Simulation summary

1. Si dangling bond (backed by two Si and one Ge) with added SH near the interface of HfO2/SiO2 on Si0.75Ge0.25(001) strained to Si, 0.5 Å into the Si₀.₇₅Ge₀.₂₅ from interface 1, its upper (001) face against SiO₂: DFT (r2SCAN) (remark: one site in one model; the site was built around H, so may be tight; a lower structure may be missing; its depth differs with its charge; not checked against measurements) passivation reaction energy (negative if exothermic) exchanging atoms with orthorhombic S8 and H2 molecules (Fermi level at mid-gap of Si0.75Ge0.25) -1.84 eV, passivation reaction energy (negative if exothermic) from H2S, releasing 1/2 H2 (Fermi level at mid-gap of Si0.75Ge0.25) -1.56 eV